First-principles data

Calculations on P on N's site next to a vacancy of Ga in wurtzite GaN in P63mc (net spin 1 μB at charge 0 and 0 μB at charge -1) with DD-r2SCAN (remark: the same atoms are lower as another defect; it has rearranged away from the named sites; a lower electronic state was found; one vibration describes it poorly; such values missed their lab check) yield a Huang Rhys factor (charge 0, from the geometry of charge -1) of 50, an effective phonon energy (charge 0, along the 0/-1 configuration coordinate) of 41 meV, a Huang Rhys factor (charge -1, from the geometry of charge 0) of 30, an effective phonon energy (charge -1, along the 0/-1 configuration coordinate) of 30 meV and an emission width at 0 K (hole capture at charge -1) of 0.31 eV. Calculations on a vacancy of Si next to interstitial F in 4H-SiC in P63mc (in its lowest form at each charge) with r2SCAN (remark: the spin is unsure; not checked against measurements) yield a transition level above valence band (0/-1) of 1.41 eV, a pressure coefficient of the transition level's height above the valence band (0/-1) of -1 meV/GPa and a pressure coefficient of the transition level's depth below the conduction band (0/-1) of 3 meV/GPa. Calculations on heavily selenium-doped SiGe (F-43m, 1.5×10²¹ dopant atoms/cm³ on 6.25% of the germanium sites) (ordered alloy, periodic array of neutral dopants, at the undoped r2SCAN lattice, no spin-orbit coupling) with HSE06 on r2SCAN geometries (remark: not checked against measurements; its carriers are neither clearly free nor bound) yield a calculated mean energy of the impurity band in the gap (above the valence band edge) of 0.94 eV, a calculated bottom of the impurity band in the gap (above the valence band edge) of 0.49 eV, a calculated top of the impurity band in the gap (above the valence band edge) of 1.29 eV, a filling of the impurity band in the gap of 100 %, a share on Se of the impurity band in the gap of 12 % and a share on Se's neighbors of the impurity band in the gap of 32 %. With r2SCAN+rVV10, we obtain for the reaction Si-OH + HBr → Si-Br + H2O of one molecule with one Si-OH bond in amorphous Si₃₆O₇₅H₆ cell representing SiO₂ with one OH per six silicon atoms (at one 1.61 Å bond picked as typical, with the attacked Si bonded to 4 O, and the leaving O to 1 H and 1 Si at an angle of 121° to the bond) (remark: barely checked against measurements; the glass is a bond-switching model; probably about 0.2 eV too low, to judge by coupled cluster on molecules; the highest of 2 saddles; includes a lasting rearrangement of the glass; a higher saddle may lie on the way) a transition-state energy (relative to the free gas and the empty glass) of 0.97 eV. With r2SCAN, we obtain for La-site Sr (Sr(La)) in rhombohedral AlLaO₃ (charge -1, atom: Al with 6 O at 1.89 to 1.92 Å, 3.3 Å from the defect) a Bader charge of Al (ground state) of 2.52 e and a change in the Bader charge of Al (from the perfect crystal) of 0.00 e. With r2SCAN+rVV10 on r2SCAN geometries, we obtain for an added Y atom in hydrogenated amorphous silicon carbide with 42% H (SiC:H) (mean over cells' lowest sites) (remark: not checked against measurements; the glass is a bond-switching model; a charge between them is left out, as it didn't stay on the guest; inside a band) a transition level above valence band (+3/+1) of -0.27 eV. With PBE0-D3(BJ) on r2SCAN+rVV10 geometries, we obtain for the reaction Ga-O + H2S → Ga-SH + H-O of one molecule with one Ga-O bond in Ga₂O₃ with an amorphous structure (at one 1.79 Å bond picked for a low transition state and for a low product, with the attacked Ga bonded to 4 O, and the leaving O to 2 Ga at an angle of 103° to the bond) (remark: the same calculation in r2SCAN+rVV10 missed its lab check on reaction energies; a learned potential made the glass; other bonds change too; the search is unsure in glasses with a metal; the molecule falls apart with next to no barrier; the attacked bond doesn't fully break) a reaction energy (from the free gas and the empty glass, negative if favourable) of -1.15 eV. With PBE0-D3(BJ)/SMD//B3LYP-D4, we obtain for Si-P bond breaking in the cluster Si(OH)₃-PH₂, modelling phosphorus-doped silicon, by HF₂⁻ in aqueous solution (3 further explicit waters, etchant at 1 mol/L, an alternative to the lowest path found, associative path) (remark: this method missed its lab check) a Gibbs energy barrier at 25 °C (largest rise from the reactants or any minimum reached first) of 52.6 kJ/mol. Calculations on the band of the antisymmetric Si-C stretch of CH3 bonded to Si (mixed with the rock of CH3 bonded to Si; the lower in wavenumber of 2 such; one mode per cell) at the reacting site after the step N-H* + SiMe3(NMe2) → N-SiMe2(NMe2)* + CH4 on β-phase Si₃N₄ (0001) surface with areal densities of 6.0 NH₂/nm² and 6.0 NH/nm² (1.5 nm² cell) with rev-vdW-DF2 (remark: not checked against measurements; the product may have lower forms) yield an infrared intensity (per cell, field normal to the surface) of 0.1 km/mol. Calculations on W diffusion in fcc Rh along the Σ3 (112) symmetric tilt grain boundary with tilt axis [1-10] with r2SCAN (remark: this method missed its lab check) yield a migration barrier of the pair of substitutional W and a vacancy on Rh sites (along [1-10]) of 1.41 eV, a migration barrier of the pair of substitutional W and a vacancy on Rh sites (along [11-1]) of 1.46 eV, a migration barrier of the W interstitial or interstitialcy (along [1-10]) of 0.82 eV and a migration barrier of the W interstitial or interstitialcy (along [11-1]) of 0.82 eV. With r2SCAN-D4/SMD//B3LYP-D4 with no outer waters and a literature proton hydration energy, we obtain for the aqueous equilibrium [Mg(SO4)(H2O)5] ⇌ [Mg(SO4)(OH)(H2O)4]⁻ + H⁺ (ligand, in any protonation state: sulfate) (remark: the same calculation in ωB97M-V/SMD missed its lab check; the method's mean absolute error on like measurements is 4.0 log units) a pKa at 25 °C of 14.7. With optB86b-vdW, we obtain for a bilayer of GaSe-type Ga2SSe (Se-Ga-Ga-S from the bottom) on PtSe2 in AbC CbbC stacking (sites lettered from the bottom, anions in capitals, strained to a common lattice) (remark: not checked against measurements; sensitive to the choice of valence shells) an energy relative to AbC AccA stacking of 79.52 meV per unit cell and an interlayer spacing between the facing atomic planes of 3.787 Å. With r2SCAN, we obtain for a Zn atom (bonded to 4 O; 3.88 Å from the defect) at an O vacancy with one H 2.1 Å away (charge -1; as H on metal; the missing O was bonded to 2 In and 1 Ga; the metals nearest to the vacant site are Ga at 1.5 Å, In at 1.7 Å, In at 2.3 Å, Ga at 3.8 Å and In at 3.9 Å) in amorphous InGaZnO_x (In/Ga/Zn molar ratio 2/1/1) (remark: not checked against measurements; a learned potential made the glass; metals trap two of the electrons, and in HSE06 such forms are almost never as stable as charge +1; without the cell's charged background, about 0.2 eV higher per unit of positive charge; with the core hole its sign may differ) an initial-state Zn 1s binding-energy shift (relative to its element's mean in the defect-free film) of 0.01 eV and an initial-state Zn 1s binding-energy shift (relative to the same atom without the defect) of -0.12 eV. With HSE06, we obtain for In on Zr's site in monoclinic ZrO2 in P21/c (charge 0, spin 1/2, about C1 symmetry, nucleus: O with 2 Zr at 2.04 to 2.11 Å and 1 In at 2.10 Å, 2.72 Å from the atom with the most spin) (remark: a lower, rearranged state exists) a principal ¹⁷O hyperfine value (smallest in size) of -0.81 MHz, a principal ¹⁷O hyperfine value (middle in size) of -0.89 MHz, a principal ¹⁷O hyperfine value (largest in size) of -16.5 MHz and a core-polarization part of the isotropic ¹⁷O hyperfine coupling of 4.28 MHz. With LAK on r2SCAN geometries, we obtain for AlAs (F-43m) with Si on 1.56% of the Al sites (3.4×10²⁰ cm⁻³) (periodic array of neutral dopants, at the undoped r2SCAN lattice, no spin-orbit coupling) (remark: the same calculation in HSE06 missed its lab check) an optical effective mass (undoped host with as many electrons in rigid bands) of 0.404 m_e and a unscreened plasma energy (undoped host with as many electrons in rigid bands) of 1.08 eV. Calculations on an N atom (in C4H12N2Si; bonded to 2 C and Si) of reacted SiH2(NMe2)2 (split into C4H12N2Si (on Ir) and 2 × H (on Ir)) on clean (111) surface of iridium (coverage 0.98 per nm²) with RPBE ΔSCF on r2SCAN+rVV10 geometries (remark: not checked against measurements; other products may be lower) yield a core-level N 1s binding-energy shift (relative to N bonded to 2 C and Si in gaseous SiH2(NMe2)2, after adding the adsorbate-free surface's work function) of -0.36 eV. Calculations on OH on As-dimer-terminated GaAs(100)-(2×2) with an H coverage of one per dimer (coverage 0.78 per nm², reacted: OH2 (with H from the surface, unbound)) with HSE06-D3//r2SCAN+rVV10 (remark: not checked against measurements; other products may be lower) yield a reactive adsorption energy from the gas (negative if exothermic) of -2.45 eV. With r2SCAN+rVV10, we obtain for the band of the twist of BH2 bonded to Ge and Si (mixed with the Ge-B stretch of BH2 bonded to Ge and Si; one mode per cell) at the reacting site after the step BH3(g) + H* → BH2* + H2(g) (at a surface Ge atom next to Si) on hydrogen-terminated Si(001) 2×1 surface (2.4 nm² cell) (remark: the product may have lower forms) a share of the named motion in the band of 42 %. With HSE06-D3(BJ)//r2SCAN+rVV10, we obtain for the etch step (*O)2SiF2 + ClF3(g) → (*O)SiF3 + *OClF2 (ClF3 breaking the Si-O back bond) on geminal-silanol-terminated α-quartz SiO₂(0001) (9.7 OH nm⁻²) (1.44 nm² cell) (remark: not checked against measurements) an adsorption energy before reaction (negative if bound) of -0.47 eV and a reaction energy (from the separated reactants to the product) of 0.71 eV. Calculations on Ir on Si's site in NiSi in Pnma (rich limits set by the pure elements or spontaneous vacancies, ignoring other compounds) with RPBE on r2SCAN geometries (remark: not checked against measurements) yield a solution energy (Ni-rich, Ir from bulk Ir) of 1.01 eV and a solution energy (Si-rich, Ir from bulk Ir) of 1.94 eV. Calculations on the short-circuited TaN(111)/Pca2_1-Hf₀.₅Zr₀.₅O₂(001)/TaN(111) heterostructure with each electrode terminated by its Ta plane (8 cation planes thick, ordered alloy, rock-salt TaN strained to fit the film, abrupt single-domain model, polarization counted from cubic fluorite, with 1/2 O removed and 1/2 N added for each outermost cation at its top interface, polarized toward the top interface) with LDA on r2SCAN+rVV10 geometries (remark: not checked against measurements; an electrode reconstructed; a band edge is near the Fermi level in r2SCAN+rVV10, so carriers may spill into the film) yield an out-of-plane electric field in the film (negative if it opposes the polarization) of -3.1 MV/cm. Calculations on the gas-phase silylation Ni(dmap)2 + Si2H6 → Ni(SiH3)(dmap) + SiH3OCH(CH2N(CH3)2)(CH3) (dmap: 1-dimethylamino-2-propoxide) with ωB97X-D3(BJ) yield a Ni-Si distance (new bond in the first product) of 2.36 Å, a Ni-Si Mayer bond order (new bond in the first product) of 0.93, a Hirshfeld charge on the Ni in the first product of 0.25 e, a Si-O distance (new bond in the second product) of 1.66 Å, a Si-O Mayer bond order (new bond in the second product) of 1.21 and a Hirshfeld charge on the Si in the second product of 0.32 e. With PBEsol on rescaled r2SCAN geometries, we obtain for a free-standing (110) slab, 4.94 nm thick, of W in Im-3m, #229 (22 atomic layers) (remark: this method missed its lab check on elements' work functions) a work function of 4.89 eV. With PBEsol ΔSCF on r2SCAN+rVV10 geometries, we obtain for a Cl atom (bonded to S; accepting an H bond from O; one of 2 alike) of intact adsorbed SOCl2 on amorphous HfO₂ with 6.7 OH groups/nm² (coverage 0.84 per nm²) (remark: not checked against measurements; one small patch, and a learned potential made the glass; at best metastable, as a reacted form is lower; less sure, as electrons probably drifted into a level that the hole pulls down) a core-level Cl 2p3/2 binding-energy shift (relative to Cl bonded to S in gaseous SOCl2) of -2.04 eV. Calculations on an ordered monolayer of the alcohol C18H38O (R-OH → RO* + H*, R = octadecyl, H* on a surface anion) on clean α-Al₂O₃(1-102) surface (4.11 molecules per nm², 1 per cell) with BEEF-vdW on rev-vdW-DF2 geometries (remark: not checked against measurements) yield a reaction energy per molecule (from the uncoated surface and the gas, negative if favourable) of -2.56 eV. Calculations on the gas-phase ligand exchange SnH2(CH3)2 + SiH4 → SnH3(CH3) + SiH3CH3 with r2SCAN-D4//ωB97X-D3(BJ) (remark: not checked against measurements) yield an activation enthalpy at 298 K (from separated reactants, singlet path) of 250.4 kJ/mol. Calculations on a Ge–C defect pair (Ge(C)–Cᵢ) in diamond (C) (charge +1, spin 1/2, about C1 symmetry, nucleus: Ge with 4 C at 1.78 to 1.82 Å, part of the defect, 2.38 Å from the atom with the most spin) with r2SCAN on HSE06 geometries yield a quadrupole coupling eQVzz/h of ⁷³Ge of -27.7 MHz and a net spin on the atom (in its Voronoi cell) of 0.006 electrons. With rev-vdW-DF2, we obtain for an ordered monolayer of the carboxylic acid C9H18O2 (R-COOH → RCOO* + H*, R = octyl, H* on a surface anion) on adsorbate-free RuO₂(110) (remark: not checked against measurements; r2SCAN+rVV10's magnetism here may be an artefact; a small difference, which magnifies errors; at one density or more, not every molecule is bonded to the surface; at one density or more, protons moved, so the layer isn't quite the equation's product; at one density or more, without spin, though the layer may be magnetic) a reaction energy per added molecule (on going from 3.40 to 5.10 per nm², negative if favourable) of -1.4 eV. Calculations on Pb on In's site in bixbyite In2O3 in Ia-3 (C2-symmetric In site, charge +1, no free-carrier scattering, 1e20 defects/cm³) with HSE06 (partly with r2SCAN force constants) + T-matrix and Boltzmann transport (remark: the same calculation in r2SCAN missed its lab check on dopants that give free carriers; the defect's scattering is probably a little low) yield a mean phonon-defect scattering rate from the force-constant change alone (0.5 THz) of 0.0022 ns⁻¹, a mean phonon-defect scattering rate from the force-constant change alone (1 THz) of 0.034 ns⁻¹, a mean phonon-defect scattering rate from the force-constant change alone (1.5 THz) of 0.17 ns⁻¹, a mean phonon-defect scattering rate from the force-constant change alone (2 THz) of 0.58 ns⁻¹, a mean phonon-defect scattering rate from the force-constant change alone (3 THz) of 4.0 ns⁻¹ and a mean phonon-defect scattering rate from the force-constant change alone (4 THz) of 7.8 ns⁻¹. With HSE06, we obtain for La-site Zr (Zr(La)) in A-La₂O₃ (charge 0, spin 1/2, about Cs symmetry, nucleus: La with 7 O at 2.37 to 2.78 Å, 3.53 Å from the atom with the most spin, mean of 2 alike) (remark: this charge is never the stable one) a net spin on the atom (in its Voronoi cell) of 0.024 electrons, a net d spin on the atom (in its PAW sphere) of 0.009 electrons and a net f spin on the atom (in its PAW sphere) of 0.004 electrons. With r2SCAN+rVV10, we obtain for one Ar atom in Y₂Si₂O₇ with an amorphous structure (at one cell's lowest site, centred 2.56 Å from the nearest atom of the undisturbed glass, closest contact Ar to O 2.74 Å) (remark: not checked against measurements; a learned potential made the glass) a solution energy (from the free gas, negative if bound) of 0.28 eV and a zero-point correction to the solution energy of 0.03 eV. With r2SCAN+rVV10 + harmonic transition-state theory on rescaled rev-vdW-DF2 geometries and vibrations, we obtain for inward migration of B at Si-terminated C49-TiSi₂(021) (axes a < c < b, 1.2 B atoms/nm², from its most stable site on the surface to that up to 2.37 Å deep) (remark: not checked against measurements; the real surface would probably be partly covered by its own adatoms; the saddle leads to a state with a displaced host atom) a log10 of the rate constant in s⁻¹ (200 °C) of -3.5, a log10 of the rate constant in s⁻¹ (300 °C) of -0.6 and a log10 of the rate constant in s⁻¹ (400 °C) of 1.5.